## hydroxylated α-cristobalite SiO2(101) (single silanols, 4.9 OH/nm²), band of the bend of OH bonded to Si and Zn (one mode per cell) at the reacting site before the step Zn-O-H* + HfCl4 → Zn-O-HfCl3* + HCl (earlier: ZnMe2 binds at O-H and loses Me as CH4, then H2O replaces the grafted group's Me with OH, releasing CH4), 1.6 nm² cell
PBEsol results
remark: such values missed their lab check in r2SCAN+rVV10
harmonic frequency ω: 996 cm⁻¹